## S6WZr2 in C2/m
PBEsol results
density of states N(E) averaged over approximately E_F ± 0.2 eV: 0.548 states/eV per atom

## Co2CuTi3 in P-3m1
r²SCAN results
density of states N(E) averaged over approximately E_F ± 0.2 eV: 0.587 states/eV per atom
spin polarization around the Fermi energy: 34.36 %
highest spin magnetic moment among all atomic sites: 1.490 Bohr magnetons